We ran DFT-r2SCAN on the (10-2) MoTbO4F surface (No. 14) (O termination above F and 2 O) and found that its Δz of surface O (positive away from the slab center) is -0.53 angstrom.

When the (210) TiPr2O5 surface (No. 62) (3 O termination above 2 O) is calculated with DFT-r2SCAN, the surface formation energy is 0.78 J/m².

We ran DFT-HSE06 on Se vacancy in Mg6SeS5 (C2/m) and found that its transition level ε(+2/+1) measured from the VBM is 2.17 eV, its transition level ε(+2/+1) measured down from the CBM is 1.36 eV, its transition level ε(+1/0) measured from the VBM is 2.48 eV and its transition level ε(+1/0) measured down from the CBM is 1.06 eV.

When barium diffusion via vacancies in Bi2Sr2Ba2O (No. 139) (ion charge: 2, path: the easiest) is calculated with HSE06 on a learned potential's paths, the barrier height for migration is 1.01 eV.

When a random mixed crystal of Ru0.5Ni0.5Si (No. 198) is calculated with DFT-r2SCAN (remark: Its Ni was calculated without spin, though such an ion may have a moment. In our three tests the state with spin was the lower, so these values may be a wrong state's), the average Ru–Ru nearest-neighbor distance is 2.88 angstrom, the mean nearest-neighbour Ru–Ni distance is 2.82 angstrom, the mean nearest-neighbour Ru–Si distance is 2.47 angstrom, the average Ni–Ni nearest-neighbor distance is 2.75 angstrom and the mean nearest-neighbour Ni–Si distance is 2.45 angstrom.

When a vacancy on the calcium sublattice next to a native fluorine interstitial in fluorite CaF2 is calculated with DFT-HSE06, the E_bind (V(Ca)′ + F(i)× → (V(Ca)-F(i))′, positive means attraction) is 1.27 eV and the E_bind (V(Ca)′′ + F(i)× → (V(Ca)-F(i))′′, positive means attraction) is 0.42 eV.

When the (001) surface of Ta4SiC2 (Cmcm) (ending in Ta over C) is calculated with DFT-r2SCAN, the work function φ is 3.73 eV.

When interstitial H in WMoSe4 (Cmm2) is calculated with DFT-HSE06, the transition level ε(+1/0) measured from the VBM is 1.06 eV and the transition level ε(+1/0) measured down from the CBM is 0.44 eV.

When CrCs2Cl4 (No. 139) is calculated with r2SCAN+rVV10, the cell volume per atom is 30.4 Å3/atom.

When a dysprosium substitutional on antimony in Sb2Te3 (No. 12) (Wyck. 4i, x/a = 0.24, y/b = 0, z/c = 0.68) is calculated with r2SCAN+rVV10 with HSE06 band edges (remark: 4f levels left out), the transition level ε(+2/0) measured from the VBM is 0.00 eV and the transition level ε(+2/0) measured down from the CBM is 0.52 eV.

When In at infinite dilution in NbAs (No. 109) is calculated with DFT-r2SCAN (remark: it replaces As; with a chemical potential of -1.25 eV for the replaced atom), the enthalpy of solution from the pure element is 2.07 eV.

When the (10-11) AlFe4VSi2 surface (No. 166) (Fe termination above Si, Fe and V, from the bulk band edges) is calculated with DFT-r2SCAN, the ionization potential is 4.26 eV.

We ran DFT-HSE06 on a hydrogen interstitial in NdOCl (No. 129) (remark: 4f levels left out) and found that its transition level ε(+1/−1) measured from the VBM is 4.06 eV and its transition level ε(+1/−1) measured down from the CBM is 2.00 eV.

When MnCuCl4 (No. 10) is calculated with r2SCAN+U+rVV10, the Cu local moment is -0.56 Bohr magnetons and the Mn local moment is 4.40 Bohr magnetons.

When Ti on Hf's site next to a vacancy of O in monoclinic HfO2 (P21/c) is calculated with DFT-HSE06 (remark: shallow levels aren't counted), the highest stable charge state q_max is 2 e and the most negative stable charge state is -2 e.

When a vacancy on the aluminum sublattice in TiAl4O8 (No. 12) (Wyck. 4i, x/a = 0.46, y/b = 0, z/c = 0.29) is calculated with DFT-HSE06, the transition level ε(−2/−3) measured from the VBM is 1.41 eV and the transition level ε(−2/−3) measured down from the CBM is 2.76 eV.

We ran DFT-HSE06 on substitutional phosphorus next to substitutional sulfur in Si-I and found that its E_bind (P(Si)• + S(Si)× → (P(Si)-S(Si))•, positive means attraction) is 1.23 eV and its E_bind (P(Si)• + S(Si)× + e⁻ → (P(Si)-S(Si))×, positive means attraction) is 1.31 eV.

We ran DFT-r2SCAN on the (011) surface of orthorhombic Y2W3O12 (Pbcn) (ending in O (out of 3 O) over O, WO, O, O, O, 2 O (out of 3 O) and O) and found that its surface formation energy is 0.63 J/m².

When a vacancy on the selenium sublattice in α-Cu2BaSe2 (4c site (0.34, 0.25, 0.46)) is calculated with r2SCAN with HSE06 band edges, the no. of unpaired electrons for defect charge +2 is 0.00, the no. of unpaired electrons for defect charge 0 is 0.00, the no. of unpaired electrons for defect charge -1 is 1 and the no. of unpaired electrons for defect charge -2 is 0.00.

When a vanadium substitutional on gallium in ordered Ga0.25Al0.75P (No. 215) is calculated with r2SCAN with HSE06 band edges, the emission FWHM at 300 K for electron capture in charge state +1 is 0.25 eV.

We ran r2SCAN+rVV10 on Ge2TeSe (Pm) and found that its theoretical band gap with SOC is 0.00 eV.

When a vacancy on the selenium sublattice in DyPSe3S (No. 2) (Wyck. 2i, x/a = 0.07, y/b = 0.04, z/c = 0.73) is calculated with DFT-HSE06 (remark: further charges may be stable; 4f levels left out), the transition level ε(+2/+1) measured from the VBM is 0.14 eV, the transition level ε(+2/+1) measured down from the CBM is 1.99 eV, the transition level ε(+1/0) measured from the VBM is 0.47 eV and the transition level ε(+1/0) measured down from the CBM is 1.65 eV.

We ran DFT-HSE06 on the (001) surface of Ge5Si11 (Cm) (ending in half a plane of Ge over Ge and Ge, from the bulk band edges) and found that its ionization potential is 4.72 eV.

When the (001) EuGe2 surface (No. 65) (2 Ge termination above Eu and, on the other side, Eu termination above 2 Ge) is calculated with DFT-r2SCAN, the average surface formation energy is 1.12 J/m² and the mean tensile surface stress averaged over in-plane directions is 0.9 N/m.

We ran DFT-HSE06 on the (221) surface of cubic CsGeBr3 (Pm-3m) (ending in GeBr2 over CsBr, from the bulk band edges) and found that its EA is 3.93 eV.

We ran DFT-r2SCAN on the (110) surface of Ca3CuIrO6 (C2/c) (ending in CaO over O, from the bulk band edges) and found that its EA is 3.42 eV.

We ran DFT-r2SCAN on the (110) NbLa3O7 surface (No. 63) (half a layer of O termination above O, from the bulk band edges) and found that its EA is 2.34 eV.

When the (11-23) Ir3CaSi7 surface (No. 167) (Si termination above 2 Si) is calculated with DFT-r2SCAN, the work function φ is 4.72 eV.

We ran r2SCAN+rVV10 on the (10-10) Sr3Te2S surface (No. 164) (Sr (out of SrTe) termination above Te (out of SrTe) and SrS) and found that its Δz of surface Sr (positive away from the slab center) is -0.70 angstrom.

We ran r2SCAN+rVV10 on the (010) RuLa5Te2 surface (No. 55) (La termination above Te) and found that its Δz of surface La (positive away from the slab center) is -0.09 angstrom.

When the (110) GaAg2BSe4 surface (No. 82) (Se termination above AgGa, from the bulk band edges) is calculated with DFT-r2SCAN, the EA is 4.22 eV.

When a potassium substitutional on indium in zinc-blende InP (No. 216) (at the defect's most favorable μ limit) is calculated with r2SCAN+rVV10 with HSE06 band edges (remark: further charges may be stable), the E_f(q = 0, E_F = E_VBM) is 3.47 eV, the E_f(q = -1, E_F = E_VBM) is 4.24 eV and the E_f(q = -2, E_F = E_VBM) is 5.28 eV.